Simulation summary

crystal; symmetry; system; functional; remark; result
rhombohedral AuAg; R-3m, #166; -; MACE-MPA-0 (machine-learned potential); -; volume 18.0 Å³ per atom
AlCu3; -; thin (111)-oriented layer, about 8 Å thick, with iron in place of the outermost aluminum; revPBE; doubtful; density of states within about 0.2 eV of the Fermi level 0.784 states/eV per atom
MgCl2; -; two-dimensional structure; GGA-PBEsol; -; electron affinity 2.99 eV
tetragonal Li4OI2; I4/mmm, #139; two-dimensional structure, number of layers: 2; PBE+D3(BJ); -; ionization potential 5.99 eV
AuBr; P42/ncm; Cd substituting for Au, under +1.2% of biaxial strain in the (001) plane, 6.25% Cd; PBE+D3(BJ); -; "lattice constant a 4.256 Å; lattice constant c 12.34 Å; mean distance from the doped site to its 2 nearest neighbours 2.877 Å; change in volume per atom 1.538 %"
monoclinic AsSbSTe2(010); C2/m, #12; 6.1 Å slab; GGA-PBE; -; surface energy 0.28 J/m²
cubic ordered IrAl0.25Ga0.75; Im-3m, #229; -; GGA-PBEsol; doubtful; density of states within about 0.4 eV of the Fermi level 0.336 states/eV per atom
beta-tin Si; I41/amd, #141; neutral C interstitial (C_i), pure-element reservoirs, 32-atom supercell; GGA-PBEsol; -; defect formation energy 2.05 eV
Sc3In2N5; C2/m; (100) surface, 13.8 Å film; r²SCAN; -; work function 5.18 eV
GaBNSb; P3m1; (11-20) surface, 8.6 Å film; MS2; -; density of states within about 0.2 eV of the Fermi level 0.065 states/eV per atom
monoclinic ZnPS3; C2/m, #12; two-dimensional structure, number of layers: 3; r²SCAN+D3(BJ); -; mean electron mass 0.27 electron masses
monoclinic ordered Ga0.5Al0.5P0.5Sb0.5; Cm, #8; Ni substituting for Al (NiAl), at a (10-10) biaxial strain of -1.5% (ordered structure's axes), site fraction 1/9; DFT-LDA; doubtful; "net spin moment of the cell 0.058 μB; largest spin moment on one atom 0.034 μB"
rhombohedral ordered ZnGa0.5Al1.5O4; R-3m, #166; -; SevenNet-0 (machine-learned potential); -; energy of formation -2.44 eV per atom
cubic ordered Ga0.25Sc0.75N; P-43m, #215; neutral F interstitial (F_i), 32-atom simulation cell; GGA-PBE; -; "theoretical widest gap near the Fermi level 2.566 eV; theoretical gap between filled and empty levels 0.000 eV"
L12 MnPt3(111); -; 11.3 Å slab; MACE-MPA-0 (machine-learned potential); -; surface energy 1.69 J/m²
rocksalt TbSe(110); Fm-3m, #225; 4.1 Å slab; GGA-PBEsol; -; "spin polarisation near the Fermi level -83.44 %; largest spin moment on one atom 5.504 μB"